Computed values

Cr₈K₂O₁₇ in C2/m by PBE+U -> unit-cell edge length a 15.56 Å, cell length b 3.859 Å, c 11.81 Å, ∠(a, c) of the conventional cell 97.00 degrees
MoSn₂Ti₂Se₁₀, 2D sheet by GGA-PBE -> unit-cell edge length a 6.365 Å, cell length b 18.53 Å, mean nearest-neighbor separation 2.581 Å, thickness t measured between outermost atomic centres 3.220 Å
Pb4SeTe3 in R-3m, -2.4% biaxial strain in the (0001) plane by LDA -> unit-cell edge length a 4.351 Å, c 44.81 Å, ρ_calc 8.751 g/cm3, mean nearest-neighbor separation 3.113 Å, min. Te–1NN distance 3.164 Å, maximum distance from Te to its first-shell neighbors 3.169 Å
fluorite-type CuAl₂, pressurized to 5 GPa by GGA-PBEsol -> unit-cell edge length a 5.638 Å, ρ_calc 4.354 g/cm3, mean nearest-neighbor separation 2.442 Å, min. Cu–1NN distance 2.442 Å, maximum distance from Cu to its first-shell neighbors 2.442 Å, ΔV/V_0 -4.345 %; vs observed: CuAl2 (θ, tetragonal, I4/mcm) at ambient pressure: density 4.34 g/cm³